DFT results

r²SCAN run on YP5O14 (Pnma), (001) surface finished: ionization potential = 7.44 eV
r²SCAN+rVV10 run on wurtzite-derived MoZn3N4 (010) finished: ionization potential = 5.58 eV
r²SCAN+rVV10 run on HP-Bi2O3 (10-10) (P31c, no. 159) finished: ionization potential = 5.55 eV
r²SCAN run on WBa2O5 (001) (Pnma, no. 62) finished: ionization potential = 3.92 eV
r²SCAN+rVV10 run on Bi2Sr2O2Se3 (20-1) (C2/m, no. 12) finished: ionization potential = 5.18 eV
r²SCAN run on Al2ZnO4 (11-20) (R-3, no. 148) finished: ionization potential = 6.24 eV
r²SCAN run on SnK2S3 (101) (P-1, no. 2) finished: ionization potential = 5.32 eV
r²SCAN run on TbTaO4 (C2/c), (010) surface (remark: 4f levels left out) finished: ionization potential = 7.82 eV